First-principles data

Crystal, Symmetry, Method, Result
CsLiBeI4, "P21/m, no. 11", r2SCAN+rVV10, Bader partial charge averaged over Cs sites 0.84 e; Bader partial charge averaged over Li sites 0.90 e; Bader partial charge averaged over Be sites 1.62 e; Bader partial charge averaged over I sites -0.84 e
Ca5Al2, "Ibam, no. 72", r²SCAN, volume-normalized absorption cross section of a small nanosphere in water (400–700 nm) 29 μm²/μm³; volume-normalized absorption cross section of a small nanosphere in water (700–1350 nm) 5.6 μm²/μm³
CaAg2Au, "P21/c, no. 14", r²SCAN, n(Ag 4d) per atom summed over filled states 9.9; occupied Ag 4d band centre relative to E_F -4.92 eV; n(Au 5d) per atom summed over filled states 9.8; occupied Au 5d band centre relative to E_F -4.50 eV
Ho2CoGa8, "P4/mmm, no. 123", r²SCAN, n(Ga 4p) per atom summed over filled states 2.0; occupied Ga 4p band centre relative to E_F -3.63 eV
WMoFeB2, "Imm2, no. 44", r²SCAN, W 5d partial density of states at the Fermi level per eV per W atom 0.44; Mo 4d partial density of states at the Fermi level per eV per Mo atom 0.53; Fe 3d partial density of states at the Fermi level per eV per Fe atom 0.77; B 2p partial density of states at the Fermi level per eV per B atom 0.071
NbGaAl2, "I-4m2, no. 119", r²SCAN, formation enthalpy -0.4 eV per atom
C10H9Cl2NO3, "P-1, no. 2", r2SCAN+rVV10, distance to the convex hull 227 meV atom⁻¹; atomization energy per atom 4.91 eV per atom; crystal density 1.68 g/cm³
YMnSiN, "P4/nmm, no. 129", r²SCAN, magnetic moment per atom 0.0 Bohr magnetons per atom